According to r2SCAN molecular dynamics, the recoil ejection of OH from the surface of amorphous HfO2 surface with 6.7 OH per square nanometre (8.147 eV of recoil energy imparted along the outward normal to the entire OH moiety, attached via 2 O–Hf bonds with its O lying 1.41 Å beneath the topmost atom, 1.19 nm² simulation cell, 0 K, single run) (remark: a learned potential made the glass) has a force pulling the OH back (at 5.73 fs) of 3.37 eV/Å, a force pulling the OH back (at 12.15 fs) of 3.26 eV/Å, a force pulling the OH back (at 18.32 fs) of 2.36 eV/Å, a force pulling the OH back (at 26.68 fs) of 1.82 eV/Å, a force pulling the OH back (at 37.16 fs) of 1.23 eV/Å and a force pulling the OH back (at 47.66 fs) of 0.47 eV/Å.